vdW-DF2 predicts that acetylacetone (enol) adsorbed on TiN(111), with a full layer of O in the places of the next N (undissociated, 1.08 molecules/nm²) (remark: an idealized termination; at best metastable, as a reacted form is lower in r2SCAN+rVV10; a bond of the surface opens) has a d_min(O_ads-Ti_surf) of 1.95 Å.